Ba2NbO2F4 [I4/mmm, tetragonal]
functional: r2SCAN+rVV10, from the optical spectrum
plasma frequency of the Drude term: 2.56 eV